Calculated properties

Q: What does r²SCAN with HSE06 band edges give for a nitrogen vacancy defect in K2Sn(NH2)6 [R-3, No. 148] (remark: further charges may be stable)?
A: The unpaired electrons (charge +1) is 0.00 and the unpaired electrons (charge 0) is 1.

Task: estimate the r²SCAN with HSE06 band edges result for zinc on the sulfur site in ordered Mg0.25Zn0.75S [I-42m, No. 121].
Answer: unpaired electrons (charge +2) 0.00, unpaired electrons (charge +1) 1, unpaired electrons (charge 0) 0.00 and unpaired electrons (charge -1) 1